Computed values

* LuCuSn in P63mc: MS0 enthalpy of formation -0.64 eV per atom